{"formula": "non-crystalline Hf0.68Si0.19Zr0.13O2", "xc": "DFT (r2SCAN)", "remark": "a learned potential made the glass", "dielectric constant κ (static)": 15.5}
{"formula": "non-crystalline Si0.5Al0.33Sr0.17O1.665", "xc": "DFT (r2SCAN)", "remark": "a learned potential made the glass", "dielectric constant κ (static)": 6.97}
{"formula": "amorphous Hf66Al25Sc9 oxide", "xc": "DFT (r2SCAN)", "remark": "a learned potential made the glass", "dielectric constant κ (static)": 17.3}
{"formula": "non-crystalline In0.44Sn0.29Hf0.27O1.78", "xc": "DFT (r2SCAN)", "remark": "a learned potential made the glass", "dielectric constant κ (static)": 18.4}